First-principles data

DFT-PBE gives cubic CaTe$_{2}$ (Pa-3) a V/N of 36.6 Å3/atom.
DFT-PBE predicts that HfNiGe (Pnma) has a G of 85.9 GPa and an E-modulus of 218 GPa.
PBE0 with 32% exact exchange gives K3SeS2 (P-62m) (share: 32) a band gap calculated using PBE0 with 32% Hartree–Fock exchange of 3.14 eV.
DFT-HSE06 gives CaPb2F6 (P-62m) a theoretical smallest direct gap of 4.32 eV, a density ρ of 7.25 g cm⁻³ and a decomposition energy (negative if stable) of 51 meV/atom.